Q: What does r2SCAN+rVV10 give for (2,4-dimethylpentadienyl)(ethylcyclopentadienyl)ruthenium adsorbed on a full inhibitor layer of pyridine (bound by pyridine → C5H4N* + ½ H2; 4.5 per nm²) on bare TiN(100) surface (surface cell area 1.78 nm²) (remark: not checked against measurements)?
A: The molecular ΔE_ads (negative for binding) is -0.64 eV.

Q: What does RPBE//rev-vdW-DF2 give for surface decomposition of NbCl₃* to NbCl₂* + Cl* on the Si termination of NbSi₂(101̄2) (remark: this method puts whole depositions too far uphill; the surface itself rearranges)?
A: The ΔE of reaction with adsorbates at infinite separation is 0.25 eV.

Q: What does HSE06-D3(BJ)//r2SCAN+rVV10 give for the reaction O-[C5H13O2Si]* + MoCl5 → O-MoCl4* + [C5H13O2Si]Cl* at a full inhibitor layer of trimethoxy(propyl)silane (bound by Si(nPr)(OMe)3 + H* → SiC5H13O2* + CH4O; 2.0 per nm²), less one molecule per cell, on amorphous TiO₂ with 4.1×10¹⁴ OH/cm² (surface cell area 1.46 nm²) (remark: not checked against measurements; from a constrained structure, not a true saddle; one patch of a glass that a learned potential made; the true top may be higher)?
A: The ETS relative to the separated reactants is -0.43 eV and the activation energy from the adsorbed state is 1.16 eV.

Task: estimate the hybrid DFT (HSE06) result for CrB-type SrGe (r2SCAN-optimized geometry with lattice parameters c < a < b).
Answer: ρ₀λ product along a (constant mean free path approximation) 44.3 ×10⁻¹⁶ Ω m², ρλ along the b axis at constant λ 98.3 ×10⁻¹⁶ Ω m², c-axis ρ₀λ figure of merit in the constant-mean-free-path approximation 27.7 ×10⁻¹⁶ Ω m² and ρλ (constant λ, from direction-averaged σ) 43.6 ×10⁻¹⁶ Ω m²